{"formula": "OH-terminated amorphous SiO₂ (4.1 OH nm⁻²)", "case": "reaction O-[C5H13O2Si]* + Mo(NtBu)2(NMe2)2 → O-Mo(NtBu)2(NMe2)* + [C5H13O2Si]NMe2 (Mo(NtBu)2(NMe2)2 = bis(tert-butylimido)bis(dimethylamido)molybdenum) at a full inhibitor layer of trimethoxy(propyl)silane (bound by Si(nPr)(OMe)3 + H* → SiC5H13O2* + CH4O; 2.8 per nm²), less one molecule per cell,, 1.45 nm² cell, gas at 10 Pa", "xc": "transition-state theory on optB88-vdW//r2SCAN+rVV10", "remark": "not checked against measurements; an unconfirmed saddle; one patch of a glass that a learned potential made; the slab has a lower form; with estimated vibrations", "log10 of the first-order rate constant for reaction of the adsorbed species, in s⁻¹, at 250 °C": -13.9}